Simulation summary

rhombohedral Ca4O3 (R-3m) | DFT-r2SCAN | net magnetic moment μ 0.00 Bohr magnetons per atom
Tc4As3 (Pnma) | DFT-r2SCAN | average volume per atom 14.6 Å^3/atom
triclinic Zn3Ba3N4 (P-1) | DFT-r2SCAN | ρ_calc 5.30 g/cm³ | ΔE vs. competing phases 27 meV atom⁻¹ | atomisation energy per atom 3.49 eV per atom | electronic DOS g(E_F) 0.31 per eV per atom
monoclinic Au3Mn2Si (P2_1/m) | DFT-r2SCAN (remark: the magnetic order is undecided) | site magnetic moment (max.) 4.20 μB | saturation magnetic polarisation J_s 0.15 T | magnitude of the spin polarization at the Fermi level 3 % | energy change from FM to the most stable non-FM ordering -77 meV per magnetic atom
tetragonal Ni4SrSi (P4/nmm) | DFT-r2SCAN | net magnetic moment μ 0.00 Bohr magnetons per atom
orthorhombic BaB3C2N (Cmcm) | a learned potential, on a structure that the potential relaxed and DFT didn't | MLIP-relaxed volume (no DFT relaxation) 13.32 Å^3/atom | ΔE_f with both energy and relaxation from an ML potential instead of DFT -0.629 eV per atom | ML-potential decomposition energy (negative if stable, structure relaxed by the potential and not by DFT) 1 meV atom⁻¹
orthorhombic RuCa2O5 (P2_12_12_1) | DFT-r2SCAN (remark: the magnetic order is undecided) | site magnetic moment (max.) 0.95 μB | saturation magnetic polarisation J_s 0.23 T | energy change from FM to the most stable non-FM ordering 0.0 meV per magnetic atom
rhombohedral Cr3VB8 (R-3m) | DFT-r2SCAN | ρ_calc 5.14 g/cm³ | ΔE vs. competing phases 37 meV atom⁻¹ | atomisation energy per atom 5.81 eV per atom | electronic DOS g(E_F) 0.31 per eV per atom
monoclinic CaNiMoO6 (Pc) | r2SCAN+U | net magnetic moment μ 0.00 Bohr magnetons per atom
monoclinic FeSrCs2I5F (Cm) | r2SCAN+U | G 10 GPa | Young's modulus 25 GPa
RbBC8 (Ama2) | r2SCAN+rVV10 | net magnetic moment μ 0.00 Bohr magnetons per atom
trigonal Ti3FeS6 (P-31c) | DFT-r2SCAN | site magnetic moment (max.) 3.30 μB | saturation magnetic polarisation J_s 0.15 T | magnitude of the spin polarization at the Fermi level 49 % | energy change from FM to the most stable non-FM ordering 23.2 meV per magnetic atom [experimental value: Ti3FeS6 (phase not stated): saturation moment per atom = 0.21 μB (saturation moment, per intercalated metal atom)]
Nb3CrSb8 (Pm) | DFT-r2SCAN | average volume per atom 22.8 Å^3/atom
hexagonal SnCo (P6/mmm) | DFT-r2SCAN | site magnetic moment (max.) 1.11 μB | saturation magnetic polarisation J_s 0.00 T | magnitude of the spin polarization at the Fermi level 0.00 % | energy change from FM to the most stable non-FM ordering -27 meV per magnetic atom
monoclinic RhSc2O5 (Cc) | DFT-HSE06 | calculated minimum vertical gap between the valence and conduction bands 0.28 eV | ρ_calc 4.99 g/cm³
monoclinic TiGe3 (P2_1/m) | PET-MAD, harmonic, on a structure that the potential relaxed and DFT didn't | lowest Γ-point optical phonon frequency from a machine-learned potential (negative if imaginary) 13 cm-1 | ω_max(Γ) (MLIP, no LO-TO splitting) 308 cm-1 | lowest phonon frequency at cell-doubling wavevectors from a machine-learning potential (negative if imaginary) 6 cm-1 | wavenumber of the largest imaginary mode from a machine-learned force field (written as negative, 0 if absent) 0 cm-1 | maximum phonon frequency (machine-learning potential) 308 cm-1 | average phonon frequency from a machine-learning interatomic potential 188 cm-1